{"compound": "BSb (boron antimonide)", "system": "freestanding sheet", "method": "GGA-PBEsol", "lattice constant a [Å]": 3.712, "height between the outermost atoms [Å]": 0.000}
{"compound": "W3MoGe4Si4", "space_group": "No. 107", "method": "GGA-PBEsol", "lattice constant a [Å]": 4.600, "lattice constant c [Å]": 16.00}